compound	space group	case	theory	magnetization M [μB per atom]
hexagonal Y3Cr7B2	P63/mmc, No. 194	-	DFT-PBE	0.01
orthorhombic FeNiB2	Amm2, No. 38	+0.75% shear deformation between [001] and [010]	DFT-r2SCAN	0.35